Simulation summary

Within AM05, Al7Ba2Ge (P-4m2, No. 115) is found to have an atomic volume of 23 Å^3/atom.
Li2InGaSe4 (I-4) (+3% uniaxial strain along [001]) was studied in r2SCAN meta-GGA, where its a-axis length equals 5.856 Å, its c equals 11.63 Å, its density ρ equals 4.281 g/cm3, its mean distance to the closest neighbouring atom equals 2.477 Å, its smallest first-neighbour distance of lithium equals 2.538 Å and its longest Li bond length in the first coordination shell equals 2.564 Å.
Within HSE06 hybrid DFT, TiHfBS (R3m, No. 160) is found to have a D(E) averaged from about 0.2 eV below to about 0.2 eV above E_F of 0.341 states/eV per atom and an average v_F of 4.957 10⁵ m/s.
ZnCs2O2 (I4/mmm, No. 139) was studied in r2SCAN meta-GGA, where its atomic volume equals 27 Å^3/atom.
Al5N3P2 (R-3m, No. 166) was studied in HSE06 hybrid DFT, where its ΔE_f equals -0.6 eV atom⁻¹.
Within r2SCAN+D3(BJ), Nb2GaAlO8 (Cm, No. 8) is found to have a theoretical direct band gap of 4.258 eV.
Within r2SCAN meta-GGA, SnCGeSi5 (Pmm2, No. 25) is found to have a D(E) averaged from about 0.4 eV below to about 0.4 eV above E_F of 0.084 states/eV per atom, a highest Gamma-point phonon wavenumber of the calculated cell of 669.2 cm^-1 and an enthalpy of mixing ΔH_mix from the Pmm2 end members Sn2GeSi5 and C2GeSi5 of 156.3 meV/atom.
Within rVV10, TiZrSe4 (P2/m, No. 10) (-3% isotropic strain within the (100) plane) is found to have a D(E) averaged from about 0.2 eV below to about 0.2 eV above E_F of 0.244 states/eV per atom, an elastic strain energy of 16.93 meV/atom and an average in-plane stress (σ_xx + σ_yy)/2 (tensile > 0) of -3.921 GPa.
OsKCsO4 (I-4, No. 82) was studied in DD-RSH-CAM, where its theoretical energy gap equals 5.5 eV.
HfGaAl (Imma) was studied in DFT (PBEsol), where its ΔE_f equals -0.5 eV atom⁻¹.
Ir2WV (Cmmm, No. 65) was studied in HSE06 hybrid DFT, where its atomic volume equals 14 Å^3/atom.
Within DFT (PBEsol), kesterite ZnAg2SiS4 is found to have a frequency of the lowest Γ-point optical mode (negative values denote imaginary frequencies) of 32.30 cm^-1.
iron mononitride (FeN) (I4/mmm, No. 139) was studied in HSE06 hybrid DFT, where its D(E) averaged from about 0.4 eV below to about 0.4 eV above E_F equals 0.219 states/eV per atom, its highest Gamma-point phonon wavenumber of the calculated cell equals 536.4 cm^-1 and its largest atomic spin magnetic moment equals 3.968 Bohr magnetons.
CdCa2Si (Fm-3m, No. 225) was studied in r2SCAN+SOC, where its ΔE_f equals -0.4 eV atom⁻¹.
MnCa2O3 (Immm, No. 71) was studied in HSEsol, where its atomic volume equals 12 Å^3/atom.
W4TaHfC4 (P2/m, No. 10) was studied in r2SCAN meta-GGA, where its bulk elastic modulus equals 323 GPa.